Simulation summary

Within PBE+D3(BJ), a neutral sulfur antisite on the selenium site (SSe) (site 6 of 7) in trigonal W₄SSe₇ in P3m1 (36-atom cell, from the pure elements) is found to have a formation energy of -0.59 eV. Within PBE, a neutral interstitial boron atom (Bᵢ) in hexagonal zirconium(III) nitride (ZrN) in P6₃/mmc (36-atom cell, Zr-rich) is found to have a formation energy of 3.87 eV. A neutral interstitial carbon atom (Cᵢ) in tetragonal Sr₂TiNbO₆ in P4/mmm (30-atom cell, from the pure elements) was studied in MACE-MPA-0 (machine-learned potential), where its formation energy equals 4.31 eV. A neutral O vacancy (site 11 of 12) in ScAlGa6O12 in P1 (40-atom cell, from the pure elements) was studied in RPBE (remark: doubtful: it includes the strain energy of another functional's geometry), where its formation energy equals 3.96 eV. Within PBEsol, a neutral antimony vacancy (VSb) (site 4 of 6) in monoclinic GaAl₅Sb₆ in Pm (24-atom cell, from the pure elements) (remark: doubtful) is found to have a formation energy of 3.15 eV. A neutral selenium antisite on the molybdenum site (SeMo) (next to 3 S and 3 Se) in trigonal Mo₂SSe₃ in P3m1 (24-atom cell, from the pure elements) was studied in MS2 (remark: doubtful: it includes the strain energy of another functional's geometry), where its formation energy equals 5.72 eV. Within PBE, a neutral interstitial oxygen atom (Oᵢ) in tetragonal Al₂Pd₃ in I4/mmm (25-atom cell, Al-rich) is found to have a formation energy of -1.49 eV. A neutral phosphorus antisite on the molybdenum site (PMo) (site 2 of 2) in hexagonal molybdenum monophosphide (MoP) in P6₃/mmc (32-atom cell, Mo-rich) was studied in MACE-MPA-0 (machine-learned potential), where its formation energy equals 4.79 eV.